Calculated properties

compound	system	method	remark	Bader effective charge of carbon in the ground state [e]	Bader charge of C with the core hole (hole charge included) [e]	core-hole-induced increase in the adsorbate's Bader electron count (overestimates CT)	full span of initial-state C 1s XPS shifts within the set of like atoms (highest − lowest) [eV]
amorphous SiO₂ bearing 4.1 OH groups per square nanometer	C atom (in C4H10Al; bonded to 2 H, C and Al; one of 2 alike) of reacted AlEt3 (split into C4H10Al (on O) and C2H5 (on Si)), θ = 0.69 nm⁻²	r2SCAN on r2SCAN+rVV10 geometries	one small patch, and a learned potential made the glass; the surface is metastable, as it has a lower form; other products may be lower	-0.72	-1.36	0.10	0.13